First-principles data

Calculations on LiTaNb2HO3 (P4/mmm) with r2SCAN yield a magnetic moment of 0.00 μB/atom.
Calculations on monoclinic K₅(O₂)Br₃ (C2/m) with r²SCAN+rVV10 yield a magnetic moment of 0.00 μB/atom.
With r²SCAN+rVV10, we obtain for hexagonal RaZrSe₃ (P6₃/mmc) a magnetic moment of 0.00 μB/atom.
Calculations on monoclinic Rb₂Ba₂ZrSb₂Te₂ (C2/c) with r2SCAN yield a magnetic moment of 0.00 μB/atom.
With r²SCAN+rVV10, we obtain for orthorhombic BaNb₂O₆ (Pbam) a magnetic moment of 0.00 μB/atom.
Calculations on rhombohedral La₂Ge₂Te (R3̄m) with PBEsol yield a magnetic moment of 0.00 μB/atom.
Calculations on cubic MgPdAs (F4̄3m) with PBEsol yield a magnetic moment of 0.00 μB/atom.
With r²SCAN+U, we obtain for orthorhombic MnPtO₄ (P2₁2₁2) a magnetic moment of 0.00 μB/atom.
Calculations on CdZn2Se2Br2 (P-4m2) with r2SCAN yield a magnetic moment of 0.00 μB/atom.
Calculations on orthorhombic Sc₄GeAs₃ (Cmmm) with r2SCAN yield a magnetic moment of 0.00 μB/atom.
With PBEsol, we obtain for tetragonal Hf₂ReB₂ (P4/mbm) a magnetic moment of 0.00 μB/atom.
Calculations on monoclinic ordered Zr₀.₅Ti₀.₅Te₃ (Pm) with r²SCAN+rVV10 yield a magnetic moment of 0.00 μB/atom.